First-principles data

Q: What does harmonic transition-state theory on r2SCAN+rVV10//rev-vdW-DF2 give for Al(C2H5)3I(a) → Al(C2H5)2I(a) + C2H5(a), Al3Sc(111), Al/Sc termination (remark: the same calculation in rev-vdW-DF2 missed its lab check on barriers; an adsorbate has partly split; the barrier may be far too high, as the top wasn't joined to the reactant; no saddle, as the path falls straight to the products)?
A: The log10 of the backward rate constant in s⁻¹ (300 °C, per site at unit coverages) is 1.3.

Task: estimate the DFT (r2SCAN) result for Se on Si's site near the interface of pseudomorphic Si0.75Ge0.25 on Si(001) (2.0 Å into the Si from interface 1, at a site bonded to 4 Si) (remark: one site in one model; shallow levels aren't counted).
Answer: stable charge with the Fermi level at the VBM of Si0.75Ge0.25 1 e and stable charge with the Fermi level at the CBM of Si0.75Ge0.25 0.00 e

Task: estimate the hybrid DFT (HSE06) result for a Ga vacancy with added H near the interface of Si3N4 on the polar faces of Al0.25Ga0.75N (3.2 Å into the Al0.25Ga0.75N from interface 1, the metal face, (0001), of Al0.25Ga0.75N against Si3N4) (remark: one site in one model; this method missed its lab check).
Answer: transition level above valence band of Al0.25Ga0.75N (0/-1) 1.46 eV and transition level above valence band of Al0.25Ga0.75N (-1/-2) 1.93 eV

Q: What does r2SCAN+rVV10//rev-vdW-DF2 give for the reaction Ir(MeCp)* + O* → Ir(cyclo[C(CH2)CHCHCHCH])* + OH* on Ir(100) (remark: the same calculation in rev-vdW-DF2 missed its lab check)?
A: The activation barrier from the separately adsorbed reactants is 1.08 eV.

Q: What does DFT (r2SCAN) give for an O atom (bonded to 4 Zn; 3.42 Å from the defect) at interstitial H (charge -1; as H on metal; nearest metals Zn at 1.7 Å, Zn at 1.8 Å, Zn at 2.8 Å, Zn at 3.3 Å and Zn at 3.4 Å) in amorphous GaZnO_x (Ga/Zn = 1/5) (remark: such values missed their lab check; a learned potential made the glass; usually not the lowest form at this charge)?
A: The quadrupole coupling C_Q of ¹⁷O is -2.79 MHz and the field-gradient asymmetry η is 0.27.

Q: What does hybrid DFT (HSE06) give for Pt on Ge's site in rutile GeO2 [P42/mnm] (charge +1, spin 1/2, about D2h symmetry, nucleus: Pt with 6 O at 1.91 to 1.95 Å, part of the defect and with the most spin) (remark: transition-metal guests' couplings missed their lab check; the orbital term is left out, and may be large)?
A: The axial ¹⁹⁵Pt hyperfine coupling b (A∥ = a + 2b) is -203 MHz.

Q: What does HSE06 (partly with r2SCAN force constants) + T-matrix give for a vacancy on N's site in wurtzite GaN [P63mc] (charge +1) (remark: not checked against measurements; the defect's scattering is probably a little low; a charged defect's resonance can depend on the cell's size; a lower structure may have been missed; this charge state may not be the stable one)?
A: The lowest resonant phonon-scattering frequency (sharp or broad, from the scattering phase shifts) is 2.5 THz.

Q: What does DFT (r2SCAN) give for cubic GaSb (gallium antimonide) [F-43m] (in tension along [110], other stresses relaxed)?
A: The strain energy (at 15% tensile strain) is 128.6 meV/atom, the strain energy (at 17.5% tensile strain) is 165.1 meV/atom, the strain energy (at 20% tensile strain) is 202.4 meV/atom, the strain energy (at 20.6% tensile strain) is 211.5 meV/atom, the strain energy (at 21.2% tensile strain) is 220.9 meV/atom and the strain energy (at 22.5% tensile strain) is 239.6 meV/atom.